Within r²SCAN, magnesium niobium oxide (Mg₂Nb₂O₇) (C2/m) is found to have a heat of formation of -3.0 eV atom⁻¹.
intermetallic AgNi₇ (P4/mmm) was studied in SevenNet-l3i5 (machine-learned potential), where its bulk elastic modulus equals 183 GPa.
CaZr2Pd2 (I4/mmm) was studied in GGA-PBEsol, where its cell volume per atom equals 23 Å³/atom.
barium iridium oxide (Ba₂IrO₄) (I4/mmm) was studied in SG4, where its cell volume per atom equals 15 Å³/atom.
yttrium cobalt phosphide (YCoP₂) (I-4m2) was studied in r²SCAN, where its heat of formation equals -1.0 eV atom⁻¹.
Rb₃K₃TeS₂Se₃ (R3) (uniaxially strained by -1.5% along [1-100]) was studied in GGA-PBEsol, where its theoretical Eg equals 0.7 eV.
Within DFT-LDA, hafnium niobium fluoride (HfNbF₆) (Fm-3m) (remark: doubtful: a missing or small moment may come from starting with too little spin, or none) is found to have a heat of formation of -3.2 eV atom⁻¹.
intermetallic V₂Mo₃ (Fmmm) was studied in DFT-LDA, where its density of electronic states g(E) within roughly 0.4 eV on either side of the Fermi level equals 0.661 states/eV per atom.
Within HISS, intermetallic HfPdCuGa (F-43m) is found to have a theoretical Eg of 0.0 eV.
palladium boride (PdB) (Cmcm) was studied in GGA-PBEsol, where its cell volume per atom equals 10 Å³/atom.
barium vanadium oxide (Ba₂VO₄) (I4/mmm) (+3% (100) biaxial strain, out-of-plane dimension fixed) was studied in GGA-PBEsol, where its net spin moment equals 0.1 μB per atom.
intermetallic WPd₂Ag (P4/mmm) was studied in EAM (force field), where its elastic modulus C44 equals 49.11 GPa, its Poisson's ratio (Voigt–Reuss–Hill average) equals 0.381, its longitudinal sound velocity vl (polycrystalline) equals 3.663 km/s, its speed of sound (shear waves, polycrystal) equals 1.607 km/s and its Debye characteristic temperature from elastic data equals 212.7 K.